Calculated properties

According to RPBE ΔSCF on r2SCAN+rVV10 geometries, a surface Ta atom (bonded to 5 N, and to C of the adsorbate; 0.6 Å below the adsorbate-free surface's top heavy atom; one of 2 alike) beside reacted CF (split into C (on N and Ta) and F (on Ta)) on uncovered, distorted (100) face of TaN in its cubic phase (θ = 0.65 nm⁻²) (remark: its lab check passed, but had no case like this; the thin slab distorts; the surface is metastable, as it has a lower form; the slab is probably too thin, so it may be 0.4 eV off; other products may be lower) has a tantalum 4f7/2 core-electron binding energy shift (ΔCEBE) from the same level in the substrate of -0.08 eV.